AuAl2 in contact with GaN(0001) was studied in r2SCAN, where its specific interface energy γi equals 0.59 J/m^2.
CuZn on GaN(0001) was studied in r2SCAN, where its specific interface energy γi equals 1.28 J/m^2.
Al in contact with GaP(110) was studied in r2SCAN, where its specific interface energy γi equals 0.48 J/m^2.
Within r2SCAN, PdSb2 in contact with AlP(001) is found to have a specific interface energy γi of 0.98 J/m^2.
ZrNi2Ga in contact with BP(001) was studied in r2SCAN, where its specific interface energy γi equals 0.65 J/m^2.
Within r2SCAN, PtGe in contact with BAs(001) is found to have a specific interface energy γi of 0.49 J/m^2.
Within r2SCAN, Re3B in contact with InP(001) is found to have a specific interface energy γi of 1.31 J/m^2.
Within r2SCAN, Ta2C on CdSe(0001) is found to have a specific interface energy γi of 0.64 J/m^2.
TaNi3 on c-BN(001) was studied in r2SCAN, where its specific interface energy γi equals 3.94 J/m^2.
Within r2SCAN, PtZn in contact with c-BN(001) is found to have a specific interface energy γi of 4.86 J/m^2.
Within r2SCAN, C49-TiSi2 in contact with Si(001), with segregated Be is found to have a specific interface energy γi of 1.57 J/m^2.
Within r2SCAN, RuGa in contact with Si(001) is found to have a specific interface energy γi of -0.13 J/m^2.
WRh3 in contact with GaP(001) was studied in r2SCAN, where its specific interface energy γi equals 0.56 J/m^2.
Within r2SCAN, Hf2Ga in contact with AlGaN2(000-1) is found to have a specific interface energy γi of -2.32 J/m^2.
Within r2SCAN, LaCu2 in contact with GaN(0001) is found to have a specific interface energy γi of 0.39 J/m^2.
Within r2SCAN, CaPb3 in contact with GaSb(001) is found to have a specific interface energy γi of -0.14 J/m^2.
Within r2SCAN, C49-TiSi2 in contact with InAs(110) is found to have a specific interface energy γi of 0.67 J/m^2.
NbZn3 in contact with 3C-SiC(001) was studied in r2SCAN, where its specific interface energy γi equals 2.31 J/m^2.
Within r2SCAN, HfGa3 in contact with c-BN(001) is found to have a specific interface energy γi of 3.62 J/m^2.
Within r2SCAN, Pt3Sn in contact with InAlP2(001) is found to have a specific interface energy γi of 0.12 J/m^2.
Within r2SCAN, CaSi in contact with GaN(10-10) is found to have a specific interface energy γi of 0.67 J/m^2.
W2B in contact with InAlAs2(001) was studied in r2SCAN, where its specific interface energy γi equals 2.08 J/m^2.
Na in contact with CdSe(000-1) was studied in r2SCAN, where its specific interface energy γi equals -2.70 J/m^2.
Within r2SCAN, TiGe2 in contact with diamond(111) is found to have a specific interface energy γi of 1.85 J/m^2.